First-principles data

r²SCAN run on tetragonal NbVMn2 (space group P4/mmm, no. 123) (remark: metallic, and in good metals electrons carry most of the heat) finished: Pugh's ductility index (B/G) = 1.56, compressional wave velocity = 4.67 km/s, shear sound velocity = 2.74 km/s, Debye-averaged speed of sound = 3.04 km/s, Debye characteristic temperature = 372 K, minimum lattice thermal conductivity = 0.95 W/(m K)
r2SCAN+U run on monoclinic HoMnTeO6 (space group C2/c, no. 15) finished: E_f = -2.29 eV/atom
r²SCAN run on orthorhombic ScZr2Cu (space group Immm, no. 71) finished: Sc 3d PDOS at EF (states/eV/Sc atom) = 0.76, Zr 4d PDOS at EF (states/eV/Zr atom) = 1.03, Cu 3d PDOS at EF (states/eV/Cu atom) = 0.16
r2SCAN+rVV10 run on trigonal RbCdPuBr6 (space group P-31c, no. 163) finished: mean atomic volume = 37.1 Å³ per atom